DFT results

[B2GP-PLYP-D3(BJ)//ωB97X-D3(BJ)] gas-phase dissociation TiCl3(NMe2) → TiCl3 + NMe2 (remark: not checked against measurements): D_0 = 3.39 eV
[B2GP-PLYP-D3(BJ)//ωB97X-D3(BJ)] gas-phase dissociation Al(tBu)Cl2 → AlCl2 + tBu (remark: not checked against measurements): D_0 = 2.98 eV